Relaxed structures from a DFT study of Ga on In's site at the In core of the 90° Shockley partial in InP (F-43m)

They can include metastable forms and reference structures, such as a clean host or a free molecule. Learned potentials proposed many of the starting structures, and made any amorphous part.

The defect in the dipole's cell (GaIn287P288), relaxed in r2SCAN:
576
Lattice="20.4103 -20.5032 0.021 22.9027 20.5032 -0.0398 0 0 16.707" pbc="T T T"
P 11.417 -10.666 0.023
P 21.137 -7.261 0.003
P 28.303 -7.267 0
In 8.953 -6.362 0.017
In 23.546 -6.399 0
In 30.704 -6.44 0.022
P 30.782 -3.872 0.008
P 37.692 -3.935 -0.002
P 8.854 -3.806 0.015
P 23.695 -3.837 -0.004
In 3.964 -2.978 0.006
In 18.931 -2.985 -0.004
P 19.365 -0.452 -0.009
In 1.111 0.427 0.001
In 8.193 0.408 0.033
P 36.877 2.936 -0.007
P 22.065 2.989 -0.012
In 24.482 3.865 -0.013
P 17.435 6.436 0.001
P 24.597 6.42 -0.007
P 31.883 6.361 0.039
In 19.824 7.277 -0.008
In 27.018 7.267 0
In 34.306 7.254 -0.006
P 19.837 9.828 0.002
P 27.053 9.828 -0.006
In 15.04 10.614 0.027
In 22.232 10.691 -0.011
In 29.472 10.688 0.008
P 22.181 13.249 -0.016
P 29.442 13.25 -0.014
In 17.389 14.018 -0.005
In 24.586 14.104 -0.022
In 19.637 17.491 -0.032
P 3.536 -0.44 0.064
In 31.865 3.781 0.113
P 15.005 13.164 0.085
In 14.523 0.632 0.162
In 33.184 -3.092 0.288
P 33.932 -0.619 0.902
In 12.054 0.595 1.471
P 36.005 -0.632 1.743
P 12.754 -3.712 1.926
In 12.673 -6.29 2.029
In 15.277 -2.904 2.05
P 30.051 -0.501 2.006
In 25.387 0.446 1.99
In 40.849 0.449 2.038
P 11.422 3.038 2.015
In 6.778 3.893 2.019
In 13.782 3.94 2
In 9.068 7.277 2.027
In 23.225 17.512 2.049
P 22.842 20.058 2.046
P 17.626 -17.506 2.089
In 20.038 -16.646 2.094
P 19.912 -14.092 2.093
P 27.086 -14.063 2.063
In 15.03 -13.263 2.099
In 22.32 -13.24 2.091
P 15.036 -10.684 2.094
P 22.285 -10.683 2.089
P 29.45 -10.684 2.074
In 31.866 -9.922 2.075
In 10.215 -9.759 2.116
In 17.463 -9.819 2.096
In 24.685 -9.821 2.089
P 31.848 -7.379 2.087
P 17.517 -7.252 2.1
P 24.72 -7.265 2.087
P 10.232 -7.173 2.103
In 19.944 -6.402 2.093
In 27.121 -6.424 2.085
P 27.227 -3.865 2.076
P 5.223 -3.814 2.106
P 20.099 -3.842 2.097
In 36.514 -3.145 2.101
In 22.524 -2.967 2.08
In 29.624 -3.044 2.093
In 7.647 -2.912 2.141
P 15.891 -0.41 2.091
P 22.947 -0.426 2.057
In 4.787 0.432 2.13
In 18.271 0.429 2.102
P 4.408 2.979 2.065
P 18.469 2.987 2.057
P 25.704 2.993 2.062
In 35.544 3.722 2.081
In 28.159 3.824 2.073
In 20.87 3.853 2.07
P 35.507 6.319 2.069
P 20.999 6.409 2.082
P 28.242 6.392 2.082
P 13.842 6.472 2.076
In 30.675 7.241 2.132
In 16.245 7.26 2.09
In 23.399 7.279 2.082
P 16.245 9.805 2.113
P 23.434 9.838 2.081
P 30.706 9.823 2.096
In 18.634 10.66 2.092
In 25.845 10.698 2.081
P 18.585 13.213 2.093
P 25.811 13.26 2.071
In 20.97 14.085 2.076
In 28.228 14.129 2.077
P 20.837 16.642 2.058
In 34.225 -6.549 2.219
P 7.241 -0.373 2.251
P 33.032 2.884 2.251
P 34.166 -4.008 2.407
In 32.353 0.414 2.651
P 12.323 -0.419 3.857
In 28.831 0.425 4.039
In 37.086 0.427 3.992
In 11.645 -2.883 4.087
P 26.445 -0.439 4.13
P 39.566 -0.437 4.057
P 14.912 2.982 4.095
P 36.851 2.971 4.15
P 7.879 3.105 4.141
In 39.291 3.841 4.131
In 10.269 3.939 4.113
P 10.257 6.48 4.119
P 24.438 16.65 4.142
In 19.639 17.526 4.134
P 21.235 -17.517 4.179
In 23.639 -16.661 4.179
P 16.276 -14.102 4.181
P 23.509 -14.107 4.178
In 25.905 -13.254 4.17
In 18.698 -13.243 4.18
P 11.421 -10.676 4.195
P 18.676 -10.682 4.18
P 25.856 -10.701 4.173
In 28.253 -9.876 4.167
In 13.834 -9.761 4.172
In 21.091 -9.829 4.177
P 21.14 -7.27 4.176
P 28.251 -7.334 4.173
P 13.861 -7.177 4.151
In 30.665 -6.604 4.182
In 16.309 -6.351 4.18
In 23.545 -6.402 4.172
In 9.03 -6.234 4.195
P 30.644 -4.078 4.164
P 37.704 -3.905 4.204
P 16.427 -3.785 4.183
P 23.687 -3.845 4.167
P 9.066 -3.628 4.2
In 3.94 -2.988 4.185
In 18.897 -2.959 4.176
In 26.092 -2.986 4.162
P 3.541 -0.445 4.174
P 19.357 -0.427 4.23
In 1.137 0.435 4.151
In 14.717 0.41 4.186
In 21.787 0.44 4.174
P 29.353 2.946 4.185
P 22.067 2.992 4.155
In 17.302 3.831 4.156
In 24.489 3.857 4.15
P 17.407 6.39 4.178
P 24.612 6.419 4.163
P 31.878 6.352 4.244
In 19.801 7.25 4.171
In 34.309 7.24 4.164
In 12.655 7.282 4.165
In 27.031 7.281 4.165
P 12.643 9.822 4.171
P 19.828 9.806 4.176
P 27.079 9.85 4.164
In 15.051 10.61 4.209
In 22.222 10.678 4.17
In 29.501 10.734 4.175
P 22.175 13.235 4.163
P 29.509 13.316 4.159
In 17.394 14.042 4.188
In 24.577 14.095 4.157
In 31.847 3.773 4.333
P 15.027 13.15 4.263
In 8.362 0.586 4.383
In 32.928 -3.13 4.487
P 32.254 -0.639 5.127
In 10.846 0.587 5.653
P 30.176 -0.638 5.948
P 36.123 -0.502 6.137
In 40.822 0.434 6.148
In 29.587 -3.134 6.238
In 25.355 0.461 6.245
P 11.433 3.036 6.177
In 20.88 3.841 6.248
In 13.822 3.856 6.22
In 28.119 3.855 6.244
P 13.836 6.412 6.236
In 9.067 7.274 6.221
P 25.803 13.243 6.244
In 20.973 14.095 6.248
In 28.217 14.107 6.241
P 20.835 16.654 6.226
In 23.224 17.525 6.228
P 22.853 20.076 6.195
P 17.605 -17.515 6.262
In 20.027 -16.66 6.267
P 19.904 -14.102 6.27
P 27.083 -14.067 6.274
In 22.314 -13.252 6.268
In 15.072 -13.218 6.269
P 15.052 -10.65 6.257
P 22.279 -10.692 6.267
P 29.451 -10.682 6.26
In 31.855 -9.884 6.286
In 10.216 -9.763 6.282
In 17.478 -9.803 6.265
In 24.678 -9.831 6.258
P 24.709 -7.276 6.262
P 31.846 -7.343 6.298
P 10.231 -7.177 6.28
P 17.525 -7.241 6.257
In 27.111 -6.453 6.264
In 19.952 -6.398 6.261
In 12.671 -6.295 6.264
P 27.193 -3.899 6.261
P 5.202 -3.843 6.264
P 20.103 -3.842 6.255
P 12.741 -3.712 6.27
In 36.507 -3.051 6.276
In 22.527 -2.973 6.257
In 7.614 -2.919 6.267
In 15.246 -2.902 6.3
P 6.994 -0.432 6.319
P 22.949 -0.433 6.261
In 4.626 0.425 6.299
In 18.119 0.436 6.307
P 4.385 2.983 6.258
P 18.473 2.981 6.253
P 25.677 3.006 6.253
In 35.637 3.846 6.279
In 6.759 3.886 6.258
P 20.998 6.402 6.257
P 28.23 6.414 6.262
P 35.557 6.406 6.255
In 16.23 7.245 6.268
In 23.4 7.267 6.251
In 30.661 7.267 6.307
P 16.242 9.794 6.296
P 23.433 9.828 6.255
P 30.7 9.841 6.271
In 18.635 10.648 6.265
In 25.844 10.683 6.252
P 18.594 13.2 6.266
In 34.237 -6.534 6.366
P 15.658 -0.365 6.413
P 33.218 2.939 6.432
P 34.191 -3.989 6.485
In 33.843 0.463 6.822
P 10.573 -0.435 8.029
In 29.129 0.433 8.191
In 37.36 0.404 8.17
In 25.896 -13.202 8.346
P 25.874 -10.652 8.349
In 28.279 -9.823 8.347
P 13.894 -7.223 8.33
P 23.695 -3.836 8.347
In 26.102 -2.961 8.341
In 11.27 -2.901 8.262
P 39.746 -0.453 8.28
P 19.358 -0.445 8.348
P 26.642 -0.432 8.258
In 21.762 0.444 8.331
P 36.879 2.937 8.346
P 7.936 2.983 8.325
P 22.054 2.993 8.348
P 29.387 2.976 8.309
In 10.297 3.892 8.278
In 24.475 3.866 8.342
In 39.294 3.855 8.324
P 10.255 6.439 8.301
P 24.596 6.421 8.347
In 12.657 7.243 8.324
In 19.831 7.283 8.348
In 34.306 7.255 8.347
P 12.649 9.785 8.339
P 27.052 9.827 8.348
In 22.237 10.695 8.344
P 29.44 13.249 8.34
P 22.184 13.252 8.338
In 17.392 14.024 8.349
In 24.589 14.107 8.333
P 24.457 16.664 8.316
In 19.639 17.494 8.322
P 21.225 -17.519 8.36
In 23.625 -16.658 8.366
P 16.28 -14.089 8.361
P 23.512 -14.099 8.358
In 18.702 -13.234 8.36
P 11.417 -10.665 8.376
P 18.674 -10.672 8.356
In 13.843 -9.793 8.353
In 21.091 -9.821 8.354
P 21.137 -7.26 8.354
P 28.305 -7.268 8.355
In 8.951 -6.363 8.371
In 16.332 -6.379 8.354
In 23.547 -6.398 8.352
In 30.707 -6.443 8.379
P 30.784 -3.874 8.364
P 37.693 -3.931 8.352
P 8.851 -3.808 8.371
P 16.478 -3.823 8.353
In 3.966 -2.975 8.362
In 18.927 -2.979 8.351
P 3.54 -0.437 8.426
In 1.114 0.429 8.359
In 8.186 0.407 8.393
P 14.991 3.115 8.354
In 17.368 3.9 8.351
P 17.441 6.444 8.356
P 31.882 6.361 8.392
In 27.016 7.266 8.353
P 19.842 9.834 8.356
In 15.042 10.623 8.384
In 29.472 10.687 8.362
P 15.007 13.172 8.44
In 14.543 0.6 8.546
In 31.864 3.782 8.466
In 33.185 -3.092 8.642
P 33.933 -0.619 9.255
In 12.056 0.592 9.817
P 36.005 -0.631 10.096
P 12.754 -3.71 10.286
In 25.387 0.446 10.343
P 17.626 -17.505 10.443
In 20.038 -16.646 10.448
P 19.912 -14.092 10.446
P 27.084 -14.058 10.42
In 22.32 -13.24 10.444
P 15.036 -10.683 10.447
P 22.285 -10.683 10.44
P 29.45 -10.683 10.431
In 17.463 -9.819 10.447
In 24.685 -9.821 10.44
P 31.848 -7.377 10.45
P 24.72 -7.265 10.438
In 19.945 -6.402 10.445
In 27.121 -6.423 10.438
In 12.674 -6.289 10.385
P 27.228 -3.864 10.428
P 20.1 -3.842 10.448
In 22.524 -2.967 10.432
In 29.624 -3.044 10.446
In 15.275 -2.899 10.422
P 30.052 -0.501 10.358
P 22.947 -0.426 10.41
In 40.848 0.449 10.393
P 4.407 2.98 10.43
P 11.426 3.035 10.37
P 25.704 2.993 10.414
In 35.544 3.722 10.433
In 28.159 3.825 10.425
In 6.773 3.9 10.393
In 13.784 3.941 10.44
In 20.875 3.854 10.445
P 35.507 6.32 10.422
P 21 6.411 10.44
P 28.242 6.392 10.435
P 13.841 6.474 10.434
In 9.067 7.279 10.383
In 16.245 7.261 10.445
In 23.401 7.28 10.438
P 23.435 9.839 10.436
P 30.706 9.823 10.45
In 18.635 10.66 10.446
In 25.846 10.699 10.435
P 18.585 13.213 10.447
P 25.813 13.261 10.426
In 20.971 14.086 10.429
In 28.229 14.131 10.431
P 20.838 16.642 10.411
In 23.225 17.512 10.403
P 22.842 20.058 10.4
In 15.03 -13.263 10.451
In 31.866 -9.92 10.45
In 10.216 -9.759 10.47
P 17.517 -7.252 10.451
P 10.233 -7.172 10.457
P 5.226 -3.811 10.461
In 36.514 -3.145 10.456
In 7.65 -2.906 10.499
P 15.891 -0.404 10.494
In 4.797 0.433 10.491
In 18.272 0.431 10.465
P 18.475 2.989 10.454
In 30.675 7.242 10.485
P 16.245 9.806 10.467
In 34.225 -6.547 10.576
P 7.256 -0.365 10.623
P 33.032 2.884 10.603
P 34.167 -4.007 10.763
In 32.353 0.414 11.004
P 12.321 -0.416 12.211
In 37.084 0.426 12.346
In 11.645 -2.879 12.447
P 39.563 -0.439 12.41
In 28.831 0.426 12.391
P 21.232 -17.518 12.535
In 23.634 -16.66 12.538
P 16.276 -14.103 12.533
P 23.507 -14.105 12.533
In 18.697 -13.244 12.532
In 25.901 -13.25 12.526
P 11.421 -10.677 12.549
P 18.676 -10.684 12.53
P 25.852 -10.698 12.527
In 28.25 -9.874 12.522
In 13.834 -9.764 12.526
In 21.091 -9.83 12.529
P 21.14 -7.271 12.527
P 28.248 -7.332 12.527
P 13.862 -7.179 12.505
In 30.662 -6.601 12.54
In 16.312 -6.359 12.535
In 23.545 -6.402 12.524
In 9.032 -6.234 12.549
P 30.643 -4.075 12.519
P 16.433 -3.795 12.542
P 23.687 -3.846 12.519
In 3.939 -2.988 12.539
In 18.901 -2.964 12.531
In 26.092 -2.986 12.514
P 3.541 -0.445 12.529
P 26.446 -0.439 12.482
In 1.136 0.434 12.505
In 21.792 0.436 12.53
P 29.355 2.947 12.536
P 22.081 2.988 12.518
P 36.849 2.97 12.503
P 7.907 3.125 12.506
In 17.269 3.832 12.539
In 39.29 3.84 12.484
In 10.308 3.943 12.485
In 24.498 3.857 12.507
P 17.404 6.388 12.532
P 24.614 6.42 12.518
P 10.257 6.483 12.474
In 19.798 7.248 12.527
In 34.309 7.239 12.517
In 12.665 7.25 12.539
In 27.033 7.282 12.519
P 12.648 9.796 12.538
P 19.825 9.803 12.53
P 27.08 9.851 12.518
In 22.22 10.676 12.525
In 29.502 10.735 12.529
P 22.173 13.234 12.517
P 29.51 13.317 12.513
In 17.392 14.037 12.542
In 24.575 14.094 12.511
P 24.437 16.649 12.496
In 19.637 17.524 12.487
P 37.703 -3.909 12.558
P 9.068 -3.628 12.556
P 19.364 -0.434 12.586
In 14.699 0.445 12.575
P 14.848 3.035 12.6
P 31.879 6.352 12.597
In 15.049 10.603 12.565
P 15.026 13.144 12.618
In 31.848 3.773 12.686
In 32.928 -3.129 12.842
In 8.385 0.611 12.755
P 32.255 -0.639 13.481
In 10.887 0.636 14.017
P 30.175 -0.635 14.302
P 36.122 -0.504 14.491
In 40.819 0.432 14.501
P 11.57 3.085 14.53
P 22.849 20.072 14.547
P 17.601 -17.517 14.615
In 20.021 -16.66 14.621
P 19.901 -14.102 14.624
P 27.081 -14.063 14.628
In 22.311 -13.251 14.622
In 15.072 -13.22 14.622
P 15.052 -10.653 14.61
P 22.276 -10.691 14.621
P 29.449 -10.681 14.613
In 31.856 -9.889 14.641
In 10.217 -9.764 14.636
In 17.479 -9.81 14.618
In 24.675 -9.829 14.613
P 17.529 -7.25 14.61
P 24.706 -7.275 14.616
P 10.232 -7.178 14.633
In 27.109 -6.452 14.618
In 19.954 -6.403 14.615
In 12.672 -6.298 14.618
P 27.191 -3.897 14.614
P 5.203 -3.843 14.617
P 20.107 -3.848 14.608
P 12.744 -3.715 14.624
In 29.585 -3.13 14.592
In 36.506 -3.053 14.629
In 22.53 -2.976 14.61
In 7.615 -2.918 14.619
P 22.956 -0.438 14.615
In 4.631 0.425 14.65
In 25.36 0.461 14.599
P 4.39 2.984 14.612
P 18.478 2.974 14.607
P 25.686 3.005 14.607
In 20.882 3.839 14.602
In 35.637 3.845 14.633
In 6.763 3.891 14.613
Ga 13.806 3.871 14.569
In 28.126 3.855 14.598
P 13.829 6.27 14.586
P 20.997 6.399 14.611
P 28.232 6.415 14.616
P 35.556 6.405 14.608
In 16.201 7.203 14.622
In 9.066 7.275 14.574
In 23.4 7.266 14.604
P 16.226 9.76 14.649
P 23.432 9.826 14.609
P 30.701 9.841 14.624
In 18.619 10.628 14.618
In 25.843 10.683 14.606
P 18.587 13.184 14.619
P 25.803 13.243 14.597
In 20.965 14.086 14.602
In 28.218 14.107 14.595
P 20.831 16.647 14.579
In 23.219 17.52 14.581
P 31.846 -7.348 14.652
In 34.236 -6.537 14.72
In 15.249 -2.909 14.653
P 7.002 -0.43 14.666
In 18.121 0.429 14.66
In 30.663 7.268 14.661
P 34.19 -3.992 14.839
P 15.66 -0.375 14.771
P 33.217 2.939 14.785
In 33.843 0.463 15.176
P 10.583 -0.425 16.377
In 29.129 0.434 16.545
In 37.36 0.403 16.523
In 11.273 -2.896 16.611
P 39.745 -0.456 16.634
P 26.643 -0.432 16.614
P 14.914 3.16 16.552
In 10.336 3.892 16.608
P 21.221 -17.521 16.71
In 23.62 -16.658 16.715
P 16.279 -14.09 16.715
P 23.511 -14.098 16.711
In 18.701 -13.235 16.715
In 25.894 -13.201 16.701
P 18.674 -10.674 16.712
P 25.871 -10.651 16.703
In 13.843 -9.797 16.707
In 21.09 -9.822 16.71
In 28.277 -9.823 16.699
P 13.895 -7.227 16.682
In 16.335 -6.39 16.705
P 16.485 -3.836 16.699
In 26.102 -2.961 16.696
In 21.767 0.44 16.682
P 7.968 2.985 16.662
P 29.389 2.976 16.665
In 17.32 3.893 16.672
In 39.293 3.854 16.678
P 10.255 6.438 16.652
In 12.667 7.206 16.656
P 12.654 9.756 16.679
P 24.454 16.661 16.668
